Calculated properties

## ordered Cd0.5Hg0.5Te [P3m1], (11-20) face, d_slab = 11.7 Å
PBE results
surface energy per unit area: 0.13 J m-2

## lithium tetrafluoroaluminate, film, in (110) orientation,, slab thickness of about 9 Å
HSE06@PBE results
calculated direct gap E_g,dir: 8.979 eV

## wurtzite mercuric sulfide, (11-20) face, d_slab = 8.3 Å
PET-MAD-S 1.6 (machine-learned potential) results
surface energy per unit area: 0.20 J m-2

## Ti4NbReIr2 [R-3m], neutral Re on the Ir site (Re_Ir), 32-site supercell
LDA results
electronic density of states near the Fermi level (within about 0.4 eV): 0.694 states/eV per atom